DFT results

r2SCAN+D4 gives chalcopyrite CuGaSe2 [No. 122] a lattice constant a of 5.584 Å and a lattice constant c of 11.045 Å. Experiment gives it a = 5.607, c = 10.99 Å (chalcopyrite).